At the r2SCAN level, TiYO3F (C2/m, no. 12) shows an energy offset between the first and second valence bands of 0.00 eV.

According to r2SCAN, UK2O2S2 (C2/m, no. 12) has an energy offset between the first and second valence bands of 0.14 eV.

At the r2SCAN level, Ti3O3N2 (Cm, no. 8) shows an energy offset between the first and second valence bands of 0.33 eV.

At the r2SCAN level, Pa2Pb2S7 (Imm2, no. 44) shows an energy offset between the first and second valence bands of 0.18 eV.

According to r2SCAN+rVV10, C20H18N4 (P-1) has an energy offset between the first and second valence bands of 1.17 eV.

At the r2SCAN level, Ti11Ba2O24 (P1, no. 1) shows an energy offset between the first and second valence bands of 0.05 eV.

According to r2SCAN+rVV10, TbSm2K3Te6 (C2/m, no. 12) has an energy offset between the first and second valence bands of 0.00 eV.

According to r2SCAN, Ag4P3Se4 (P-1) has an energy offset between the first and second valence bands of 0.08 eV.

According to r2SCAN+rVV10, CdAgNaSe2 (P3m1, no. 156) has an energy offset between the first and second valence bands of 0.00 eV.

According to r2SCAN+rVV10, In2CuAgTe4 (I-42m, no. 121) has an energy offset between the first and second valence bands of 0.00 eV.

At the r2SCAN+rVV10 level, AgNa4Br5 (R-3m, no. 166) shows an energy offset between the first and second valence bands of 0.00 eV.

According to r2SCAN+rVV10, SrLaAgS3 (P21/m) has an energy offset between the first and second valence bands of 0.23 eV.

According to r2SCAN+rVV10, Na2SrThCl8 (P2/m) has an energy offset between the first and second valence bands of 0.05 eV.

At the r2SCAN level, MoZnSr2O6 (I4/m, no. 87) shows an energy offset between the first and second valence bands of 0.00 eV.

According to r2SCAN, Ti11Ba4O26 (P1, no. 1) has an energy offset between the first and second valence bands of 0.04 eV.

According to r2SCAN+rVV10, KLuGeSe3 (P21/m) has an energy offset between the first and second valence bands of 0.48 eV.